compound & symmetry & case & theory & remark & result \\
\hline
B1 RbH & - & (001)-plane biaxial strain: +1.5% & PBE & doubtful: the differences between the cells may be largely numerical noise or rounding & effective mass of electrons 0.49 m_e \\
Cd₂AsI & P6̄m2, hexagonal & - & PET-OMat-S (machine-learned potential) & - & cell volume per atom 28.3 Å³/atom \\
WHfN₂ & P6̄m2, hexagonal & - & PET-OMAD-S (machine-learned potential) & - & elastic modulus C44 153.5 GPa; Poisson's ratio (Voigt–Reuss–Hill average) 0.301; longitudinal sound velocity vl (polycrystalline) 5.537 km/s; polycrystalline transverse sound velocity 2.952 km/s; Debye temperature ΘD from the average sound velocity 447.0 K \\
Fe₃RuC₄ & R3, rhombohedral & (112̄0) biaxial strain, ε∥ = -2.25%, ε⊥ = 0 & LDA & doubtful: the gap is so narrow that the bands may be inverted & effective mass of electrons 1.39 m_e \\